DFT results

At the r2SCAN+U level, a neutral vacant Fe site in monoclinic Fe2O2(TeO3) (P21/c) (site 4e at 0.18 0.04 0.09, Fe-rich) shows a Δμ_tot of 4 μ_B.
At the DFT-r2SCAN level, the (021) surface of Y5Mg13Cu5 (Cmcm) (ending in Mg over MgCu and, on the other side, ending in Mg over Mg and YMg2Cu) shows a surface energy averaged over both terminations of 1.06 J m-2 and a mean direction-averaged surface stress (tensile positive) of 0.6 N/m.
At the DFT-r2SCAN level, the hexagonal NdMgPt (11-20) surface (P-62m) (terminated by half a layer of Mg, with 2 Mg beneath and, on the other side, terminated by half a layer of Mg, with 2 Nd beneath) shows a surface energy averaged over both terminations of 1.07 J m-2 and a mean direction-averaged surface stress (tensile positive) of 1.3 N/m.
According to DFT-r2SCAN, the monoclinic Ba2Ti3O8 (31-1) surface (C2/m) (O-terminated, with O and Ti beneath) has a calculated forbidden gap width at the crystal surface of 3.09 eV.
According to DFT-r2SCAN, the cubic Y3AlN (110) surface (Pm-3m) (terminated by half a layer of Y, with YAlN beneath) has a half the trace of the surface stress tensor (tensile positive) of 1.6 N/m.
At the DFT-r2SCAN level, migration of the vanadium interstitial in β-Ga2O3 (q = +3, unpaired electrons: 2) (remark: In r2SCAN a form with the displaced host atom further from the guest, or the host further rearranged, lies up to 0.2 eV below the lowest compact form) shows a migration energy along [0 0 1] of 0.72 eV and an upper bound on the 3D migration barrier of 1.44 eV.
At the DFT-r2SCAN level, the triclinic KTi2H2F11 (001) surface (P-1) (F-terminated, with K beneath, from the bulk band edges) shows a conduction band minimum below the vacuum level of 4.73 eV.
According to r2SCAN+rVV10, rhombohedral Na2TeBr6 (R-3) has an enthalpy of formation of -1.02 eV/atom.
According to r2SCAN with HSE06 band edges, a Ba atom occupying a K lattice site in monoclinic KBOF2 (P21/c) (site 4e at 0.35 0.72 0.85) (remark: further charges may be stable) has a (0/1+) defect level above the top of the valence band of 6.61 eV and a (0/1+) defect level below the bottom of the conduction band of 1.50 eV.
According to DFT-HSE06, Al on Hf's site next to interstitial H in HfO2 (Pca21) has an association energy (Fermi energy at mid-gap, > 0 is attractive) of 0.83 eV, an association energy (Fermi energy at the conduction band edge, > 0 is attractive) of -0.02 eV and an association energy (neutral defects, > 0 is attractive) of 5.30 eV.
At the DFT-HSE06 level, a Sb atom occupying a B lattice site in h-BN (P63/mmc) shows a (1+/2+) defect level above the top of the valence band of 0.36 eV, a (1+/2+) defect level below the bottom of the conduction band of 5.15 eV, a (0/1+) defect level above the top of the valence band of 0.68 eV, a (0/1+) defect level below the bottom of the conduction band of 4.84 eV, a (2−/0) defect level above the top of the valence band of 4.86 eV and a (2−/0) defect level below the bottom of the conduction band of 0.66 eV.
At the DFT-r2SCAN level, a random alloy of In0.633Y0.367N (P63mc) shows an average In–N nearest-neighbor distance of 2.18 Å and an average Y–N nearest-neighbor distance of 2.26 Å.